Computed values

Formula & Symmetry & System & Theory & Remark & Result \\
\hline
the aqueous oxidation of the Ge-H bond of GeH2(SiH3)-H (a cluster model of SiGe) by ClO⁻ & - & 3 further explicit waters, etchant at 1 mol/L, one-step oxidation & ωB97M-V/SMD//B3LYP-D4 & this method missed its lab check; B3LYP-D4 and ωB97M-V disagree, so the saddle may be misplaced; only the oxidant's O transfer was searched, and its Cl transfer may be much faster; ωB97M-V's barriers for Ge and SiGe are far above those from measured etch rates & largest free energy barrier at 25 °C measured from the reactants or any preceding minimum 133.1 kJ mol⁻¹; log10(k$_{Eyring}$/s⁻¹) per bond at 25 °C with 1 mol/L etchant -10.5; log10 of the dilute-limit bimolecular TST rate constant per bond in M⁻¹ s⁻¹ at 25 °C -10.5 \\
unsupported (100) nanosheet of 8 cation layers taken from cubic rock-salt AlN (Fm-3m) & - & 2 by 2 cell, each surface having taken up 3 H$_{2}$O for every 32 Å² & r²SCAN on r²SCAN+rVV10 geometries & not checked against measurements & E$_{parent}$ − E$_{wurtzite}$, wurtzite being P63mc 331.0 meV per cation \\
CH2CHC adsorbed on Al/Cu-terminated η2-CuAl(001) (axes b < c < a) & - & - & rev-vdW-DF2 & this method missed its lab check & formation energy relative to CH$_{4}$(g) and H$_{2}$(g) 3.69 eV \\
amorphous In-Zn oxide (In:Zn = 1:3) & - & In atom (neighbours O at 2.08, 2.15, 2.24 and 2.31 Å; H at 1.76 Å; nearest metal Zn at 2.95 Å; 1.76 Å from the defect) at interstitial H (charge -1; as H on metal; nearest metals In at 1.8 Å, Zn at 2.5 Å, Zn at 2.6 Å, Zn at 2.7 Å and Zn at 3.2 Å) & r²SCAN ΔSCF & not checked against measurements; a learned potential made the glass; usually not the lowest form at this charge; without the cell's charged background, about 0.2 eV higher per unit of positive charge & In 3d core-level binding energy shift relative to the In average in the defect-free film -0.28 eV \\
2H-phase WS$_{2}$ (P63/mmc) with 4.17% Sn-for-W substitution (dopant concentration 7.7×10²⁰ cm⁻³) & - & periodically doped bulk layered solid, neutral dopants, cell held at the pristine r2SCAN+rVV10 size and shape, no spin-orbit interaction & LAK on r²SCAN+rVV10 geometries & not checked against measurements; its carriers are neither clearly free nor bound; the valence band edge is ill-defined & doping-induced shift of the lowest sublevel of the split valence band edge -0.550 eV; weight of the lowest split VBM level in the spectral function 12 %; shift of the second-lowest VBM sublevel (doped − undoped) -0.014 eV; Bloch spectral weight of the second level of the split VBM in order of increasing energy 78 % \\
GaF$_{3}$(01$\bar{1}$2) with a single GaF$_{3}$ unit added & - & reaction GaI* + F* + HI(g) → GaI2* + HF(g) at the added Ga atom (originally bonded to 6 F), A = 2.01 nm² per surface cell & rev-vdW-DF2//r²SCAN+rVV10 & not checked against measurements & ligand-uptake reaction energy -0.46 eV \\
Ir(111) slab with a p(2×2) array of O adatoms in threefold fcc positions (¼ monolayer) & - & surface Ir atom (bonded to 9 Ir, and to Cl of the adsorbate; 1.2 Å below the adsorbate-free surface's top heavy atom; one of 3 alike) beside reacted SOCl2 (split into ClOS (on Ir and O) and Cl (on Ir)), coverage 0.98 × 10¹⁴ cm⁻² & r²SCAN ΔSCF on r²SCAN+rVV10 geometries & other products may be lower & E$_{B}$(Ir 4f7/2) (E$_{F}$ = 0, calibrated to one experimental line) 60.58 eV; Ir 4f7/2 CLS relative to the substrate component -0.23 eV; Ir 4f7/2 initial-state shift vs. the substrate line -0.24 eV; final-state term of ΔE$_{B}$(Ir 4f7/2) relative to the substrate peak 0.01 eV \\
cubic Sc2O3 & Ia-3 & N on O's site next to a vacancy of O, in its lowest form at each charge & HSE06 & not checked against measurements & ΔE$_{form}$ at ε$_{vol}$ = -1.5% (hydrostatic), q = -1, E$_{F}$ at VBM 53 meV; ΔE$_{form}$ at ε$_{vol}$ = +1.5% (hydrostatic), q = -1, E$_{F}$ at VBM -58 meV; E$_{f}$(ε) − E$_{f}$(0) for charge state q = -1 with E$_{F}$ at the VBM, biaxial strain ε = -2% in the (001) plane, most favorable orientation -25 meV; E$_{f}$(ε) − E$_{f}$(0) for charge state q = -1 with E$_{F}$ at the VBM, biaxial strain ε = +2% in the (001) plane, most favorable orientation -211 meV; change in defect formation energy at -1% strain under uniaxial stress along [110] for charge state -1, most favorable orientation, Fermi level at the VBM -8 meV; change in defect formation energy at +1% strain under uniaxial stress along [110] for charge state -1, most favorable orientation, Fermi level at the VBM -47 meV \\
Si(111), with one H on each top Si atom & - & ordered monolayer of the alkene C13H27N (Si-H* + R-CH=CH2 → Si-CH2CH2R*, R = 11-aminoundecyl), 3.91 molecules per nm², 2 per cell & rev-vdW-DF2 & not checked against measurements & monolayer formation energy per molecule from the uncoated substrate and the vapor (negative values favorable) -2.41 eV; SAM formation energy per area vs the unfunctionalized surface and gas-phase precursor (favorable when negative) -9.4 eV/nm² \\
amorphous In-Ga-Zn-O (In:Ga:Zn = 5:1:3) & - & nearest metal to an H on metal at an O vacancy holding one H (charge -1; with two electrons trapped on metals) & LAK ΔSCF on r²SCAN geometries & not checked against measurements; a learned potential made the glass; most sites may ionize in a larger cell; most sites are probably less stable than at charge +1 & 1σ scatter in ΔE$_{B}$(In 3d) over 5 sites where the atom is In 0.23 eV; 1σ scatter in ΔE$_{B}$(Zn 2p) over 10 sites where the atom is Zn 0.40 eV \\
α-Al2O3 & R-3c & Mg on Al's site next to Zr on Al's site, charge -1, spin 1/2, about C1 symmetry, nucleus: Al with 6 O at 1.80 to 2.00 Å, 3.27 Å from the atom with the most spin & DD-PBE0 on HSE06 geometries & - & aluminum-27 nuclear quadrupole coupling eQV_zz/h -4.47 MHz; integrated spin magnetization in the atom's Voronoi volume 0.005 electrons \\
gas-phase abstraction Mo((CH3)3CN)2Cl2 + SiH3 → Mo((CH3)3CN)2Cl + SiH3Cl & - & - & transition-state theory with Eckart tunneling on r²SCAN-D4//ωB97X-D3(BJ) & not checked against measurements; overstated, as the saddle lies below the reactants & log₁₀[k$_{∞}$(100 °C)/(cm³ molec⁻¹ s⁻¹)] -10.5; log₁₀[k$_{∞}$(200 °C)/(cm³ molec⁻¹ s⁻¹)] -11.2; log₁₀[k$_{∞}$(300 °C)/(cm³ molec⁻¹ s⁻¹)] -11.6; log₁₀[k$_{∞}$(400 °C)/(cm³ molec⁻¹ s⁻¹)] -11.9 \\
H$_{3}$PO$_{4}$-mediated Sn–O bond scission in the SnO$_{2}$ model cluster Sn(OH)$_{3}$-OSn(OH)$_{3}$ in water & - & microsolvated by 4 extra waters, 1 mol/L etchant, metal binds the entering ligand first & ωB97M-V/SMD//B3LYP-D4 & this method missed its lab check; rough, as its top isn't a saddle; the metal has fewer neighbors than in many solids, so may react far more easily than its film; the metal may hold too few waters; ωB97M-V's barriers on metals are below measured ones; forms with a further bridge, which can be much lower, were left out & largest free energy barrier at 25 °C measured from the reactants or any preceding minimum 44.7 kJ mol⁻¹; log10(k$_{Eyring}$/s⁻¹) per bond at 25 °C with 1 mol/L etchant 5.0 \\
glassy Ga$_{2}$O$_{3}$ & - & O atom (neighbours Ga at 1.85 Å (which has 5 O), Ga at 1.89 Å (4 O), Ga at 1.90 Å (5 O); 2.39 Å from the defect) at an O vacancy (charge +2; the missing O was bonded to 4 Ga; nearest metals Ga at 2.0 Å, Ga at 2.1 Å, Ga at 2.5 Å, Ga at 2.7 Å and Ga at 3.1 Å), broadening of 1 eV, energy axis shifted so the ZnO peak matches experiment & LAK with a full core hole on r²SCAN geometries & not checked against measurements; a learned potential made the glass & cross section at the 1st of 3 maxima in the O K-edge NEXAFS spectrum 1.34 Mb; σ$_{peak}$ (O K-edge, 2nd of 3 peaks) 0.95 Mb; O K-edge XAS peak height (absolute cross section, 3rd of 3 peaks) 0.45 Mb \\
hexagonal lanthanum(III) oxide & P$\bar{3}$m1, #164 & nitrogen–nitrogen defect pair (N$_\text{O}$–N$_\text{O}$), +3 charge state, O site with CN = 4, C2h symmetry & HSE06 at r²SCAN's lattice & - & bond length r(N–N) in the defect center 1.169 Å \\
rock-salt lead(II) selenide & Fm$\bar{3}$m, #225 & interstitial tungsten atom & r²SCAN+rVV10 & - & nearest-neighbour distance d$_{NN}$ of W (neighbour: Se), charge +4 2.45 Å; nearest-neighbour distance d$_{NN}$ of W (neighbour: Se), charge +3 2.44 Å \\
dinickel silicide (Ni$_{2}$Si) & Pnma, #62 & aluminum dopant on a silicon site, chemical potentials bounded by the elemental phases or spontaneous vacancy formation, competing compounds not considered & r2SCAN & not checked against measurements & defect formation energy of dissolved Al, Ni-rich chemical potentials, bulk Al reference -1.63 eV; defect formation energy of dissolved Al, Si-rich chemical potentials, bulk Al reference -0.05 eV \\
bare RuAl(110) & - & N atom (bonded to 2 C and Zr, and to Al of the surface) of intact adsorbed ZrCp(NMe2)3, coverage 1.00 per nm² & RPBE ΔSCF on r²SCAN+rVV10 geometries & not checked against measurements & core-level N 1s binding-energy shift (relative to N bonded to 2 C and Zr in gaseous ZrCp(NMe2)3, a mean over 3 such atoms, after adding the adsorbate-free surface's work function) 0.26 eV \\
one He atom on free-standing single-layer 1H-MoS$_{2}$ bearing one top-face O-for-S substitution & - & - & HSE06-D3(BJ) on r²SCAN+rVV10 geometries & r2SCAN+rVV10 missed its lab check on the few such cases measured & signed depth of the upper-side physisorption well (negative if bound) -0.031 eV \\
zinc-blende ZnS & F-43m & interstitial N & r²SCAN with HSE06 band edges & a lower state may be missing; such peaks were too low in GaN & photoluminescence peak energy for radiative recombination of a conduction-band electron with the defect in charge state +1 1.57 eV \\
N-vacancy center plus extra F in the near-interface region of the Si$_{3}$N$_{4}$/Si(001) structure & - & 3.7 Å into the a-Si$_{3}$N$_{4}$ from interface 1 & TASK & one site in one model; a metastable level in HSE06; the same calculation in HSE06 missed its lab check & energy of the +2/+1 charge transition level above the valence-band maximum of silicon 0.86 eV \\
α-quartz SiO2 & P3221 & Ag on Si's site, net spin 1 μB at charge 0 and 0 μB at charge -1 & r2SCAN & a lower electronic state was found; such values missed their lab check & reorganisation energy λ for q = 0, starting at the q = -1 equilibrium geometry 0.93 eV; dimensionless Huang–Rhys coupling constant S for the defect relaxing in charge state 0 from its charge -1 geometry 45; ħΩ (charge 0, 0/-1 configuration coordinate) 14 meV; reorganisation energy λ for q = -1, starting at the q = 0 equilibrium geometry 0.86 eV; dimensionless Huang–Rhys coupling constant S for the defect relaxing in charge state -1 from its charge 0 geometry 32; ħΩ (charge -1, 0/-1 configuration coordinate) 18 meV \\
As$_{2}$Se$_{3}$ with an amorphous structure & - & one Ar atom & PBE0-D3(BJ) on r²SCAN+rVV10 geometries & not checked against measurements; a learned potential made the glass; in some cells one of the path's saddles is unconfirmed, so the barrier may be too low, or a lower path may be missing, or the top is approximate, as no saddle converged & energy barrier for permeation from the gas phase to the highest saddle point on the most favourable path through the glass, median across 5 simulation cells 0.95 eV; migration barrier from the lowest-energy site to the highest saddle point on the most favorable path through the glass, median across 5 simulation cells 1.01 eV \\
fluorinated m-HfO$_{2}$(001) with 7.6 bridging F/nm² & - & N atom (bonded to 2 C and Hf; one of 2 alike) of intact adsorbed Hf(NMe2)4, coverage 0.95 × 10¹⁴ cm⁻² & PBEsol ΔSCF on r²SCAN+rVV10 geometries & its lab check passed, but had no case like this; one of several forms of this termination; the surface is metastable, as it has a lower form & BE(N 1s) relative to E$_{vac}$ of the surface prior to adsorption (single-line experimental calibration) 403.45 eV \\